Calculated properties

compound, space group, functional, bulk modulus B [GPa]
PdGeSb, "P21/c, #14", r2SCAN meta-GGA, 101